First-principles data

Q: What does optB88-vdW//rev-vdW-DF2 give for the reaction BI* + H* → HI* + B* on Cu(111) (remark: not checked against measurements)?
A: The reaction energy (each species adsorbed separately) is 1.89 eV.

Task: estimate the HSE06 on r²SCAN geometries result for an O atom (bonded to 1 In and 3 Zn; 2.93 Å from the defect) at an O vacancy holding two H (charge 0; as two H on metals; the missing O was bonded to 2 In and 2 Zn; nearest metals In at 2.1 Å, Zn at 2.2 Å, Zn at 2.3 Å, In at 2.3 Å and Zn at 3.3 Å) in a-In-Zn-O (cation ratio In:Zn = 2:1) (remark: such values missed their lab check; a learned potential made the glass).
Answer: quadrupole coupling C_Q of ¹⁷O -1.65 MHz

Q: What does r²SCAN + T-matrix and Boltzmann transport give for a Te substitutional (Te_C) in cubic diamond (C) (defect charge -1, spin moment 1 μB, off-site Te configuration, n_def = 1×10²⁰ cm⁻³, scattering by free carriers excluded) (remark: this method missed its lab check on dopants that give free carriers; leaves out scattering by the defect's spin or reorientation)?
A: The reduction of the lattice thermal conductivity at 300 K is 86 % and the added thermal resistivity at 300 K is 2.7 m K/kW.

Task: estimate the rev-vdW-DF2 result for the reaction C2* → 2 C* on Si/Ti-terminated C54-TiSi2(131) (axes a < b < c) (remark: not checked against measurements; the surface itself rearranges).
Answer: reaction energy (each species adsorbed separately) 0.70 eV

Q: What does RPBE//r²SCAN+rVV10 give for the reaction O-H* + O-Si(SiCl3)Cl2* → (O)2Si(SiCl3)Cl* + HCl (later ligand exchange; following O-H* + Si2Cl6 → O-Si(SiCl3)Cl2* + HCl; the grafted Si is bonded to one O and two OH of the surface; SiCl3 = trichlorosilyl) on hydroxylated α-Al2O3(0001) with 15.3 bridging OH/nm² (surface supercell of 1.37 nm²) (remark: not checked against measurements; other bonds change too)?
A: The reaction energy (to the separated products) is 0.18 eV.

Task: estimate the r²SCAN+rVV10 result for a shorted MIM capacitor with a wurtzite Al0.67Sc0.33N(0001) dielectric and Cu(111) electrodes (8 cation layers thick, ordered alloy with zigzag minority-cation chains, fcc Cu strained to match the film, abrupt interfaces, single domain, layers numbered from the interface the polarization points away from) (remark: not checked against measurements).
Answer: out-of-plane polar cation-anion offset in cation plane 1 0.49 Å, out-of-plane polar cation-anion offset in cation plane 2 0.49 Å, out-of-plane polar cation-anion offset in cation plane 3 0.50 Å, out-of-plane polar cation-anion offset in cation plane 4 0.50 Å, out-of-plane polar cation-anion offset in cation plane 5 0.50 Å and out-of-plane polar cation-anion offset in cation plane 6 0.50 Å

Q: What does PBEsol on r²SCAN+rVV10 geometries give for (La, Ga) co-substituted perovskite CaTiO3 (1 La on Ca sites and 1 Ga on Ti sites per 8 formula units) (SG P1, 1 SQS cell, unstressed, pc axes a ≤ b ≤ c) (remark: not checked against measurements)?
A: The mean Born effective charge of Ti along a is 6.64 e, the mean Born effective charge of Ti along b is 6.62 e, the mean Born effective charge of Ti along c is 6.61 e, the mean Born effective charge of Ga along a is 4.19 e, the mean Born effective charge of Ga along b is 4.05 e and the mean Born effective charge of Ga along c is 4.18 e.

Q: What does r²SCAN give for an In atom (bonded to 5 O; 3.11 Å from the defect) at interstitial H (charge -1; as a hydroxyl; nearest metals Ga at 2.4 Å, In at 2.6 Å, In at 2.6 Å, Ga at 2.8 Å and In at 2.9 Å) in a-In-Ga-O (cation ratio In:Ga = 2:1) (remark: not checked against measurements; a learned potential made the glass; metals trap two of the electrons, and in HSE06 such forms are almost never as stable as charge +1; without the cell's charged background, about 0.2 eV higher per unit of positive charge; with the core hole its sign may differ)?
A: The initial-state In 1s binding-energy shift (relative to its element's mean in the defect-free film) is -0.06 eV and the initial-state In 1s binding-energy shift (relative to the same atom without the defect) is 0.07 eV.

Task: estimate the rev-vdW-DF2 result for Ru(C2H5) adsorbed on the Ru(10-11) surface.
Answer: shortest bond from adsorbate Ru to surface Ru 2.44 Å, Ru-C bond length within the adsorbate 2.04 Å, longest C-H bond length within the adsorbate 1.11 Å and C-C bond length within the adsorbate 1.52 Å

Q: What does r²SCAN on HSE06 geometries give for a Sn–vacancy defect pair (Sn_In–Va_Ga) in indium gallium zinc oxide InGaZnO4 (No. 10) (Ga and Zn ordered in rows, charge -1, spin 1/2, on the In site with 6 O at a mean 2.19 Å, about C1 symmetry, nucleus: O with 2 Ga at 1.90 to 1.91 Å and 1 Zn at 1.99 Å, 2.59 Å from the atom with the most spin)?
A: The quadrupole coupling eQVzz/h of ¹⁷O is 4.61 MHz and the net spin on the atom (in its Voronoi cell) is 0.042 electrons.

Q: What does HSE06 on r²SCAN+rVV10 geometries give for the alpha-PbO2-type polymorph of TiO2 with 2 scandium and 1 tungsten co-substituted for titanium in every 8 formula units (lowest in energy of the arrangements tried, cell shape and volume relaxed) (remark: the same calculation in r2SCAN+rVV10 missed its lab check; these methods wrongly put other TiO2 phases below rutile; the α-PbO2-type cell's phonons weren't tested)?
A: The energy relative to the rutile phase is -51.5 meV per formula unit.

Task: estimate the scalar-relativistic PBE0 result for an isolated pair of neutral He and Zr atoms (lowest electronic state found, head-on collision, by centre-of-mass energy) (remark: not checked against measurements).
Answer: distance of closest approach (at 1000 eV) 0.2558 Å and distance of closest approach (at 3000 eV) 0.1445 Å